Relaxed structures from a DFT study of these cases:
- W on Ga's site with added H near the interface of amorphous Al2O3 on β-Ga2O3(-201)
- W on Ga's site near the interface of amorphous Al2O3 on β-Ga2O3(-201)

They can include metastable forms and reference structures, such as a clean host or a free molecule. Learned potentials proposed many of the starting structures, and made any amorphous part.

A periodic cell (Al48Ga59O162W, charge -1, net moment 2 μB), relaxed in r2SCAN:
270
Lattice="10.5862 0 0 0.3246 10.5813 0 0 0 25.3893" pbc="T T T"
Al 0.462 9.932 0.03
Ga 5.97 8.682 0.126
Ga 3.682 6.654 0.22
Ga 9.877 2.251 0.346
Ga 7.828 0.146 0.417
Ga 1.692 4.231 0.452
O 3.384 4.852 0.806
O 5.452 6.94 0.772
O 7.61 9.074 1.022
O 0.984 2.662 1.074
O 0.404 5.515 1.059
O 8.391 6.134 1.148
O 4.765 9.954 1.089
O 9.59 0.469 1.17
O 6.653 1.438 1.248
O 3.882 1.909 1.23
O 6.205 4.02 1.15
O 2.607 7.697 1.267
O 10.491 8.496 1.296
O 1.848 10.429 1.302
O 8.803 3.389 1.385
Ga 6.457 5.883 2.018
Ga 4.343 3.761 2.083
Ga 2.079 1.599 2.228
Ga 1.042 7.188 2.241
Ga 8.693 8.023 2.181
Ga 3.213 9.274 2.164
Ga 5.066 0.792 2.419
Ga 7.27 2.899 2.479
Ga 9.38 4.949 2.474
Ga 10.843 10.112 2.627
O 2.761 3.213 3.145
O 4.939 5.31 3.118
O 7.122 7.36 3.142
O 9.898 6.718 3.246
O 3.316 0.382 3.289
O 5.505 2.524 3.324
O 7.666 4.638 3.347
O 2.078 6.03 3.413
O 4.29 8.185 3.403
O 1.494 8.832 3.396
O 9.26 9.447 3.444
O 0.63 1.077 3.479
O 6.459 10.25 3.494
O 8.33 1.762 3.583
O 10.526 3.926 3.55
Ga 3.788 6.494 3.962
Ga 5.989 8.53 4.016
Ga 10.012 2.265 4.147
Ga 1.663 4.359 4.069
Ga 7.794 0.1 4.153
Ga 9.751 6.891 5.125
Ga 3.191 0.528 5.152
Ga 5.375 2.656 5.188
Ga 7.556 4.777 5.201
Ga 1.38 8.96 5.241
O 4.896 0.963 5.706
O 7.075 3.087 5.742
O 9.264 5.211 5.715
O 0.849 7.284 5.734
O 3.066 9.438 5.746
O 2.057 1.73 5.947
O 4.219 3.854 5.924
O 1.489 4.497 5.93
O 6.403 5.972 5.933
O 3.661 6.616 5.867
O 8.6 8.066 5.935
O 5.858 8.717 5.896
O 7.684 0.267 5.991
O 9.867 2.397 5.992
O 10.791 10.174 5.973
Ga 4.851 5.389 6.936
Ga 4.097 8.36 6.943
Ga 0.503 1.147 6.974
Ga 8.104 2.034 7.008
Ga 2.68 3.26 6.964
Ga 10.286 4.153 6.98
Ga 1.896 6.242 6.957
Ga 7.051 7.495 6.953
Ga 9.227 9.595 6.977
Ga 6.252 10.49 6.968
O 9.316 0.782 7.999
O 6.549 1.448 8.007
O 0.918 2.911 7.987
O 8.732 3.575 8.014
O 3.108 5.026 7.978
O 0.344 5.665 8
O 5.279 7.128 7.972
O 2.524 7.789 7.966
O 7.455 9.235 7.986
O 4.716 9.901 7.977
O 1.544 0.089 8.208
O 3.726 2.202 8.199
O 5.886 4.333 8.214
O 8.081 6.43 8.213
O 10.255 8.529 8.214
Ga 1.367 8.986 8.744
Ga 3.244 0.518 8.764
Ga 5.407 2.652 8.788
Ga 7.576 4.765 8.803
Ga 9.776 6.851 8.797
Ga 9.185 0.923 9.848
Ga 0.781 3.06 9.841
Ga 2.977 5.135 9.841
Ga 5.184 7.262 9.834
Ga 7.336 9.374 9.843
O 0.286 1.386 10.418
O 2.486 3.458 10.408
O 6.869 7.693 10.431
O 9.016 9.831 10.427
O 4.651 5.611 10.456
O 5.877 0.018 10.616
O 3.121 0.669 10.627
O 8.032 2.121 10.636
O 10.187 4.226 10.634
O 1.746 6.252 10.622
O 4.077 8.515 10.588
O 1.187 9.178 10.6
O 5.295 2.787 10.657
O 7.46 4.896 10.676
O 9.648 6.998 10.668
Ga 1.336 0.33 11.625
Ga 6.489 1.544 11.649
Ga 4.674 10.028 11.634
Ga 3.53 2.41 11.652
Ga 8.651 3.651 11.661
Ga 5.694 4.537 11.706
Ga 0.22 5.729 11.688
Ga 7.893 6.635 11.704
W 2.427 7.892 11.691
Ga 10.043 8.759 11.662
O 4.744 1.177 12.724
O 1.984 1.828 12.659
O 6.929 3.296 12.747
O 4.144 3.923 12.686
O 6.357 6.051 12.726
O 8.515 8.178 12.685
O 2.912 9.707 12.682
O 10.709 10.285 12.657
O 9.113 5.405 12.786
O 0.613 7.509 12.802
O 7.514 0.461 12.86
O 9.701 2.588 12.857
O 1.296 4.686 12.88
O 5.676 8.915 12.86
O 3.539 6.763 13.018
Ga 9.217 0.904 13.362
Ga 0.811 3.009 13.405
Ga 7.36 9.364 13.424
Ga 2.981 5.096 13.487
Ga 5.211 7.257 13.495
Al 2.795 9.755 14.449
Al 4.668 1.218 14.523
Al 6.881 3.385 14.539
Al 9.134 5.492 14.604
Al 0.548 7.639 14.612
O 6.293 1.767 15.02
O 4.453 10.163 14.965
O 8.535 3.876 15.097
O 10.768 5.972 15.136
O 1.293 0.254 15.167
O 9.083 0.989 15.204
O 0.733 2.923 15.24
O 5.663 4.532 15.23
O 2.159 8.246 15.152
O 2.874 5.032 15.298
O 8.014 6.676 15.335
O 5.345 7.376 15.346
O 7.265 9.498 15.272
O 3.526 2.31 15.373
O 9.985 8.758 15.414
Al 6.437 6.067 15.943
Al 1.854 1.725 16.026
Al 7.308 0.675 16.123
Al 4.063 3.892 16.122
Al 9.637 2.733 16.225
Al 5.569 9.058 16.178
Al 10.498 10.36 16.185
Al 8.46 8.297 16.439
Al 1.354 5.149 16.458
Al 2.342 8.312 16.96
O 5.649 0.13 17.082
O 0.107 1.377 17.142
O 7.975 2.251 17.092
O 10.471 4.177 17.2
O 8.727 10.202 17.246
O 1.51 6.784 17.348
O 3.947 9.049 17.266
O 6.929 5.245 17.418
O 6.757 8.085 17.355
O 2.636 4.16 17.459
O 1.041 9.455 17.462
O 2.604 1.038 17.561
O 5.091 3.51 17.684
O 9.315 7.19 17.714
Al 4.092 0.141 17.925
Al 6.975 3.403 18.11
Al 1.077 0.425 18.297
Al 8.215 5.943 18.377
Al 3.806 4.11 18.742
Al 0.334 7.423 18.695
Al 7.798 0.544 18.82
Al 10.219 4.102 18.932
O 8.466 4.253 19.005
Al 6.631 8.275 19.124
O 6.624 1.912 19.184
O 10.71 5.745 19.562
O 2.102 7.901 19.631
O 4.365 0.442 19.673
O 4.175 5.561 19.665
O 7.484 6.809 19.732
O 4.923 8.34 19.713
O 7.548 9.639 19.712
O 9.153 0.69 19.886
O 0.469 2.87 19.867
O 10.299 8.584 19.926
O 1.173 0.166 19.965
O 3.487 2.934 20.019
Al 3.61 7.175 20.117
Al 5.212 2.062 20.288
Al 1.939 3.065 20.834
Al 4.412 9.711 20.802
Al 10.531 1.271 20.91
Al 1.229 9.097 20.861
Al 9.057 9.608 20.872
O 5.815 3.719 20.971
Al 5.032 5.298 21.346
Al 0.33 5.821 21.311
Al 7.99 6.498 21.405
O 1.667 4.658 21.676
O 9.243 5.239 21.836
O 4.092 6.861 21.801
O 2.917 9.422 21.773
O 8.645 8.036 21.932
O 10.6 10.238 21.922
O 5.394 1.472 21.98
O 1.573 1.817 21.964
O 0.904 7.329 22.001
O 6.41 6.237 22.081
O 5.555 9.313 22.077
O 9.498 2.209 22.231
O 8.146 10.56 22.309
Al 6.164 0.067 22.746
Al 5.61 3.133 22.77
O 4.291 4.406 22.768
Al 5.485 7.643 22.832
Al 8.893 3.732 22.896
Al 9.259 0.647 23.22
Al 2.651 4.755 23.181
O 7.196 3.702 23.489
Al 3.104 9.409 23.565
Al 1.74 1.715 23.689
Al 0.98 7.369 23.738
Al 8.627 8.283 23.686
O 6.918 7.959 23.992
O 3.061 0.529 24.101
O 2.065 3.401 24.154
O 2.197 6.135 24.205
O 9.867 7.033 24.235
O 4.271 8.162 24.181
O 1.524 8.953 24.256
O 0.237 1.021 24.354
O 5.278 2.414 24.409
O 9.762 4.144 24.396
O 9.414 9.723 24.396
O 6.205 10.495 24.496
O 8.263 1.664 24.663
Al 4.497 0.966 25.15
Al 6.827 2.878 25.155
Al 9.587 5.648 25.294

A periodic cell (Al48Ga59O162W, charge +2, net moment 1 μB), relaxed in r2SCAN:
270
Lattice="10.5862 0 0 0.3246 10.5813 0 0 0 25.3893" pbc="T T T"
Al 0.477 9.927 0.018
Ga 5.99 8.68 0.125
Ga 3.693 6.658 0.199
Ga 9.894 2.249 0.349
Ga 7.838 0.143 0.417
Ga 1.704 4.231 0.446
O 3.392 4.859 0.811
O 5.462 6.942 0.774
O 7.62 9.075 1.037
O 0.996 2.669 1.088
O 0.418 5.518 1.064
O 8.412 6.139 1.142
O 4.779 9.948 1.094
O 9.603 0.466 1.175
O 3.894 1.908 1.231
O 6.218 4.021 1.157
O 6.667 1.433 1.26
O 2.627 7.69 1.267
O 10.504 8.487 1.293
O 1.864 10.425 1.299
O 8.823 3.381 1.397
Ga 6.47 5.88 2.004
Ga 4.356 3.76 2.071
Ga 3.23 9.27 2.144
Ga 2.097 1.594 2.219
Ga 1.057 7.178 2.217
Ga 8.71 8.015 2.17
Ga 5.087 0.786 2.402
Ga 7.285 2.894 2.473
Ga 9.398 4.942 2.452
Ga 10.86 10.105 2.614
O 4.958 5.302 3.122
O 7.14 7.349 3.147
O 2.783 3.205 3.153
O 9.914 6.709 3.242
O 3.336 0.376 3.283
O 5.522 2.515 3.324
O 7.687 4.633 3.345
O 2.084 6.033 3.42
O 4.298 8.188 3.413
O 1.51 8.825 3.386
O 0.65 1.065 3.482
O 9.283 9.433 3.451
O 6.466 10.252 3.508
O 8.338 1.763 3.595
O 10.533 3.932 3.561
Ga 3.8 6.49 3.929
Ga 1.675 4.354 4.044
Ga 6.004 8.526 3.99
Ga 7.813 0.092 4.128
Ga 10.028 2.26 4.118
Ga 3.216 0.509 5.129
Ga 9.779 6.876 5.102
Ga 5.406 2.628 5.172
Ga 7.587 4.758 5.184
Ga 1.406 8.945 5.214
O 4.907 0.95 5.728
O 9.282 5.212 5.731
O 0.865 7.281 5.744
O 7.091 3.08 5.754
O 3.08 9.432 5.756
O 2.089 1.71 5.938
O 4.254 3.821 5.926
O 1.518 4.484 5.918
O 6.438 5.948 5.939
O 3.689 6.595 5.851
O 8.632 8.043 5.934
O 5.877 8.696 5.887
O 7.705 0.249 5.977
O 9.893 2.387 5.975
O 10.824 10.153 5.971
Ga 0.527 1.136 6.936
Ga 2.709 3.234 6.933
Ga 4.882 5.36 6.903
Ga 1.928 6.221 6.923
Ga 7.081 7.477 6.926
Ga 4.125 8.335 6.907
Ga 9.25 9.585 6.942
Ga 6.273 10.465 6.949
Ga 8.131 2.017 6.983
Ga 10.316 4.138 6.954
O 9.342 0.769 7.975
O 6.583 1.417 8.005
O 0.948 2.897 7.961
O 8.765 3.555 8.008
O 3.141 5 7.951
O 0.384 5.646 8.003
O 5.295 7.107 7.96
O 2.56 7.763 7.955
O 7.474 9.212 7.964
O 4.745 9.858 8
O 1.564 0.092 8.2
O 3.74 2.187 8.217
O 5.906 4.317 8.22
O 8.093 6.427 8.227
O 10.273 8.532 8.206
Ga 3.269 0.494 8.74
Ga 9.802 6.845 8.744
Ga 1.396 8.979 8.665
Ga 5.439 2.624 8.76
Ga 7.606 4.745 8.776
Ga 9.209 0.906 9.813
Ga 0.809 3.024 9.797
Ga 3.054 5.066 9.791
Ga 5.219 7.202 9.797
Ga 7.348 9.356 9.805
O 0.311 1.36 10.391
O 2.503 3.433 10.4
O 4.693 5.572 10.447
O 6.86 7.692 10.434
O 9.036 9.806 10.379
O 3.139 0.574 10.634
O 8.065 2.096 10.621
O 5.319 2.743 10.639
O 10.22 4.197 10.595
O 1.896 6.277 10.592
O 9.719 6.993 10.639
O 1.32 9.132 10.553
O 6.205 10.556 10.602
O 7.496 4.888 10.661
O 3.991 8.352 10.672
Ga 1.345 0.32 11.61
Ga 6.523 1.513 11.626
Ga 3.565 2.383 11.634
Ga 8.68 3.624 11.643
Ga 0.237 5.69 11.605
Ga 10.017 8.76 11.632
Ga 5.738 4.503 11.687
Ga 7.896 6.616 11.693
W 2.407 7.859 11.713
Ga 4.705 10.028 11.658
O 2.008 1.81 12.629
O 4.169 3.913 12.642
O 0.823 7.565 12.599
O 10.705 10.269 12.581
O 4.743 1.132 12.705
O 6.961 3.28 12.712
O 9.155 5.424 12.739
O 6.341 6.051 12.707
O 8.534 8.158 12.662
O 2.842 9.572 12.739
O 7.549 0.426 12.824
O 9.746 2.571 12.85
O 1.317 4.7 12.811
O 5.689 8.896 12.832
O 3.518 6.788 12.964
Ga 9.242 0.885 13.363
Ga 0.851 3.014 13.368
Ga 3.007 5.071 13.44
Ga 7.381 9.346 13.432
Ga 5.221 7.259 13.517
Al 4.673 1.173 14.516
Al 6.9 3.368 14.513
Al 9.137 5.53 14.56
Al 2.746 9.689 14.562
O 6.301 1.748 14.945
O 8.555 3.892 15.031
O 4.436 10.125 14.952
O 1.268 0.311 15.117
O 9.091 1.004 15.196
O 0.868 3.072 15.239
O 5.675 4.513 15.185
O 2.899 4.984 15.232
O 0.2 5.869 15.151
O 3.548 2.288 15.335
O 7.997 6.678 15.309
O 5.335 7.372 15.349
O 7.265 9.496 15.27
O 2.237 8.263 15.423
Al 0.664 7.5 15.643
O 9.981 8.736 15.612
Al 6.427 6.045 15.91
Al 1.886 1.724 16.005
Al 7.257 0.712 16.143
Al 4.098 3.865 16.079
Al 9.535 2.743 16.238
Al 1.279 4.707 16.22
Al 5.519 9.086 16.215
Al 10.48 10.409 16.255
Al 8.37 8.342 16.464
O 5.631 0.213 17.027
O 7.894 2.32 17.012
O 0.087 1.479 17.101
O 10.387 4.128 17.192
O 1.231 7.003 17.297
O 8.68 10.281 17.275
O 2.59 4.129 17.395
O 6.849 5.248 17.41
O 6.718 8.146 17.371
O 4.007 9.157 17.371
Al 2.378 8.441 17.451
O 1.054 9.655 17.509
O 2.606 1.137 17.571
O 5.048 3.496 17.654
O 9.175 7.172 17.728
Al 4.114 0.256 17.943
Al 6.92 3.4 18.101
Al 1.052 0.616 18.34
Al 8.108 5.91 18.4
Al 3.755 4.111 18.706
Al 10.704 7.367 18.7
Al 7.787 0.538 18.873
Al 10.174 4.089 18.931
O 8.417 4.241 18.995
O 6.617 1.912 19.169
Al 6.639 8.286 19.15
O 2.268 8.024 19.389
O 4.148 5.564 19.626
O 10.681 5.736 19.558
O 4.384 0.476 19.69
O 7.57 9.631 19.743
O 0.473 2.864 19.835
O 7.452 6.8 19.757
O 4.968 8.352 19.75
O 9.169 0.702 19.891
O 10.339 8.591 19.913
O 1.189 0.224 19.981
O 3.475 2.947 19.999
Al 3.657 7.194 20.101
Al 5.217 2.085 20.303
Al 1.936 3.067 20.832
Al 1.254 9.162 20.83
Al 4.431 9.73 20.802
Al 10.528 1.287 20.942
Al 9.07 9.608 20.902
O 5.817 3.731 20.957
Al 5.02 5.296 21.336
Al 0.322 5.81 21.316
Al 7.976 6.487 21.43
O 1.654 4.652 21.672
O 2.918 9.411 21.741
O 9.241 5.233 21.837
O 4.085 6.859 21.783
O 0.963 7.331 21.929
O 8.668 8.024 21.922
O 10.609 10.232 21.919
O 5.418 1.486 21.987
O 1.563 1.832 21.97
O 6.396 6.23 22.098
O 5.538 9.332 22.108
O 9.496 2.209 22.24
O 8.157 10.55 22.321
Al 6.173 0.076 22.76
Al 5.617 3.144 22.776
O 4.285 4.399 22.753
Al 5.487 7.644 22.834
Al 8.898 3.733 22.91
Al 9.261 0.653 23.238
Al 2.649 4.749 23.174
O 7.202 3.709 23.495
Al 3.121 9.408 23.546
Al 1.75 1.716 23.693
Al 1.008 7.378 23.683
Al 8.642 8.288 23.678
O 6.933 7.966 23.986
O 3.074 0.527 24.087
O 2.072 3.401 24.159
O 2.203 6.137 24.191
O 9.9 7.036 24.2
O 4.273 8.148 24.179
O 1.538 8.956 24.233
O 0.246 1.022 24.359
O 5.284 2.422 24.414
O 9.775 4.148 24.404
O 9.424 9.723 24.402
O 6.224 10.501 24.512
O 8.273 1.668 24.671
Al 4.504 0.971 25.14
Al 6.836 2.882 25.151
Al 9.613 5.666 25.279

A periodic cell (Al48Ga59O162W, charge +3), relaxed in r2SCAN:
270
Lattice="10.5862 0 0 0.3246 10.5813 0 0 0 25.3893" pbc="T T T"
Al 0.477 9.926 0.013
Ga 5.994 8.678 0.125
Ga 3.698 6.655 0.191
Ga 9.9 2.248 0.343
Ga 7.842 0.14 0.414
Ga 1.709 4.228 0.439
O 3.395 4.858 0.811
O 5.465 6.942 0.779
O 7.621 9.075 1.044
O 1 2.669 1.093
O 0.419 5.514 1.064
O 8.415 6.136 1.143
O 4.783 9.945 1.094
O 9.606 0.464 1.175
O 3.899 1.906 1.229
O 6.228 4.016 1.152
O 6.673 1.429 1.26
O 2.634 7.684 1.268
O 10.507 8.485 1.293
O 1.868 10.425 1.298
O 8.839 3.376 1.405
Ga 6.481 5.877 1.995
Ga 4.364 3.756 2.062
Ga 3.236 9.269 2.135
Ga 2.104 1.593 2.215
Ga 1.062 7.173 2.205
Ga 8.717 8.012 2.167
Ga 5.097 0.783 2.393
Ga 9.41 4.938 2.446
Ga 7.295 2.891 2.463
Ga 10.866 10.105 2.608
O 4.97 5.296 3.118
O 2.795 3.2 3.158
O 9.922 6.706 3.242
O 7.151 7.344 3.151
O 3.344 0.376 3.282
O 5.534 2.511 3.32
O 7.7 4.628 3.344
O 2.086 6.036 3.426
O 4.301 8.194 3.418
O 1.517 8.823 3.38
O 0.659 1.06 3.491
O 9.295 9.429 3.46
O 6.469 10.256 3.516
O 8.342 1.767 3.604
O 10.537 3.936 3.575
Ga 3.808 6.489 3.905
Ga 1.684 4.353 4.034
Ga 6.012 8.526 3.976
Ga 7.822 0.091 4.121
Ga 10.035 2.26 4.111
Ga 3.228 0.509 5.12
Ga 9.793 6.877 5.093
Ga 5.426 2.621 5.16
Ga 7.611 4.753 5.176
Ga 1.419 8.946 5.198
O 4.912 0.955 5.742
O 7.101 3.086 5.769
O 9.295 5.221 5.75
O 3.707 6.592 5.84
O 0.871 7.291 5.756
O 3.084 9.439 5.77
O 2.104 1.704 5.948
O 4.274 3.811 5.922
O 1.532 4.485 5.917
O 6.465 5.944 5.94
O 8.653 8.04 5.945
O 5.891 8.696 5.885
O 7.718 0.25 5.976
O 9.905 2.39 5.978
O 10.849 10.143 5.997
Ga 0.536 1.145 6.933
Ga 2.728 3.228 6.917
Ga 4.908 5.353 6.873
Ga 1.948 6.216 6.896
Ga 7.1 7.475 6.918
Ga 4.15 8.331 6.884
Ga 9.259 9.588 6.937
Ga 6.286 10.463 6.941
Ga 8.146 2.018 6.979
Ga 10.334 4.142 6.954
O 3.169 4.996 7.924
O 5.314 7.105 7.949
O 9.354 0.772 7.978
O 6.602 1.409 8.014
O 0.962 2.908 7.969
O 8.786 3.554 8.027
O 0.419 5.647 8.028
O 2.587 7.751 7.95
O 7.486 9.213 7.963
O 4.757 9.854 8.01
O 1.569 0.113 8.22
O 3.747 2.201 8.243
O 5.914 4.319 8.23
O 8.103 6.432 8.246
O 10.278 8.539 8.232
Ga 1.415 8.985 8.579
Ga 3.285 0.498 8.736
Ga 9.817 6.84 8.741
Ga 5.461 2.618 8.757
Ga 7.617 4.745 8.777
Ga 3.155 5.014 9.737
Ga 9.219 0.918 9.808
Ga 0.801 3.063 9.798
Ga 5.25 7.212 9.775
Ga 7.358 9.378 9.793
O 0.319 1.384 10.395
O 2.496 3.471 10.421
O 4.733 5.584 10.444
O 6.875 7.714 10.437
O 9.05 9.813 10.38
O 1.409 9.083 10.524
O 3.13 0.571 10.646
O 8.064 2.099 10.62
O 5.316 2.754 10.648
O 10.223 4.23 10.634
O 2.093 6.374 10.567
O 6.215 10.575 10.598
O 7.504 4.898 10.676
O 9.748 7.001 10.651
O 4.036 8.365 10.685
Ga 1.359 0.36 11.607
Ga 6.527 1.519 11.638
Ga 3.574 2.405 11.645
Ga 8.667 3.608 11.646
W 2.407 7.84 11.621
Ga 9.974 8.759 11.648
Ga 5.747 4.503 11.695
Ga 10.704 5.705 11.734
Ga 7.851 6.626 11.706
Ga 4.725 10.043 11.651
O 0.827 7.519 12.545
O 10.728 10.259 12.545
O 2.017 1.828 12.635
O 4.155 3.961 12.636
O 4.738 1.142 12.706
O 6.957 3.282 12.721
O 6.306 6.067 12.711
O 8.52 8.154 12.679
O 2.819 9.499 12.714
O 7.572 0.421 12.813
O 9.757 2.571 12.847
O 1.325 4.726 12.788
O 9.104 5.437 12.784
O 5.694 8.912 12.828
O 3.473 6.862 12.931
Ga 9.265 0.88 13.368
Ga 0.856 3.033 13.376
Ga 3 5.107 13.457
Ga 5.211 7.289 13.523
Ga 7.379 9.362 13.452
Al 4.654 1.166 14.528
Al 6.887 3.363 14.533
Al 9.104 5.534 14.61
Al 2.716 9.675 14.556
O 6.286 1.74 14.935
O 4.408 10.113 14.927
O 8.543 3.888 15.039
O 1.254 0.319 15.087
O 9.079 0.997 15.19
O 0.869 3.089 15.236
O 5.659 4.515 15.187
O 2.892 5.011 15.236
O 0.181 5.875 15.151
O 3.532 2.293 15.328
O 7.96 6.685 15.322
O 5.297 7.373 15.348
O 7.24 9.496 15.278
O 2.207 8.251 15.407
O 9.95 8.736 15.613
Al 0.636 7.506 15.662
Al 6.393 6.051 15.929
Al 1.867 1.72 15.999
Al 4.082 3.864 16.088
Al 7.227 0.715 16.154
Al 9.516 2.743 16.249
Al 1.267 4.72 16.237
Al 5.487 9.089 16.222
Al 10.444 10.406 16.27
Al 8.343 8.342 16.478
O 5.592 0.22 17.008
O 7.869 2.323 16.999
O 0.069 1.479 17.09
O 10.374 4.128 17.194
O 1.211 6.997 17.302
O 8.656 10.284 17.277
O 2.588 4.137 17.389
O 6.829 5.246 17.418
O 6.689 8.145 17.374
O 3.979 9.161 17.365
Al 2.357 8.439 17.478
O 1.035 9.658 17.501
O 2.583 1.14 17.565
O 5.035 3.488 17.654
O 9.154 7.165 17.728
Al 4.087 0.259 17.948
Al 6.903 3.393 18.108
Al 1.03 0.622 18.343
Al 8.092 5.9 18.409
Al 3.748 4.11 18.711
Al 10.68 7.354 18.708
Al 7.778 0.529 18.891
Al 10.161 4.079 18.938
O 8.404 4.228 18.991
O 6.607 1.899 19.165
Al 6.623 8.278 19.16
O 2.258 8.017 19.385
O 4.141 5.564 19.625
O 10.664 5.727 19.56
O 4.371 0.473 19.689
O 4.952 8.352 19.748
O 7.562 9.62 19.746
O 0.471 2.85 19.824
O 7.441 6.794 19.763
O 9.171 0.695 19.886
O 10.329 8.584 19.913
O 1.185 0.211 19.978
O 3.465 2.942 19.995
Al 3.646 7.191 20.108
Al 5.206 2.08 20.303
Al 1.929 3.061 20.83
Al 1.245 9.154 20.836
Al 4.422 9.729 20.806
Al 10.527 1.277 20.946
O 5.811 3.725 20.945
Al 9.065 9.596 20.91
Al 5.016 5.291 21.335
Al 0.315 5.804 21.32
Al 7.969 6.48 21.437
O 1.646 4.645 21.668
O 2.911 9.402 21.741
O 9.235 5.226 21.838
O 4.079 6.852 21.785
O 0.959 7.327 21.926
O 8.664 8.017 21.924
O 10.604 10.223 21.919
O 5.413 1.48 21.983
O 1.558 1.823 21.966
O 6.389 6.222 22.103
O 5.532 9.326 22.108
O 9.495 2.202 22.237
O 8.153 10.545 22.318
O 4.28 4.389 22.746
Al 6.17 0.07 22.759
Al 5.613 3.138 22.771
Al 5.483 7.638 22.837
Al 8.896 3.725 22.91
Al 9.257 0.649 23.238
Al 2.645 4.743 23.169
O 7.199 3.702 23.487
Al 3.119 9.401 23.546
Al 1.75 1.709 23.689
Al 1.008 7.372 23.682
Al 8.641 8.282 23.681
O 6.932 7.961 23.988
O 3.073 0.52 24.085
O 2.071 3.394 24.155
O 2.199 6.128 24.19
O 9.899 7.031 24.199
O 4.269 8.139 24.182
O 1.536 8.95 24.234
O 0.246 1.018 24.358
O 5.281 2.418 24.41
O 9.773 4.139 24.405
O 9.421 9.72 24.403
O 6.224 10.497 24.512
O 8.274 1.667 24.67
Al 4.502 0.967 25.134
Al 6.834 2.876 25.14
Al 9.613 5.66 25.275
